Calculations on Zr₃Ir₂ (P3̄m1) with r2SCAN yield a lightness in the CIE L*a*b* color space of 75, a color coordinate a* of -2, a CIELAB yellow-blue coordinate b* of 7 and a chroma (C*ab) of 8. With r2SCAN, we obtain for YSc₃Zr₂N₆ (C2/m) a lightness in the CIE L*a*b* color space of 34, a color coordinate a* of 40, a CIELAB yellow-blue coordinate b* of -26 and a chroma (C*ab) of 48.